DFT results

## nickel disilicide (NiSi$_{2}$) [Fm$\bar{3}$m, cubic], (111) facet, 18.7 Å thick layer
optB88-vdW results
remark: doubtful: it includes the strain energy of another functional's geometry
γ$_{surf}$: 1.11 J m-2

## thorium dodecaboride (ThB$_{12}$) [Fm$\bar{3}$m, cubic], (001) facet, 3.8 Å thick layer
r2SCAN meta-GGA results
γ$_{surf}$: 3.39 J m-2

## Bi$_{2}$Ca$_{4}$O(100) slab [I4/mmm, tetragonal], 9.4 Å thick layer
r2SCAN meta-GGA results
remark: doubtful: it includes the strain energy of another functional's geometry
γ$_{surf}$: 0.89 J m-2

## diiron carbide (Fe$_{2}$C) [Pnnm, orthorhombic], (001) facet, 5.6 Å thick layer
CHGNet 0.3.0 (machine-learned potential) results
γ$_{surf}$: 1.87 J m-2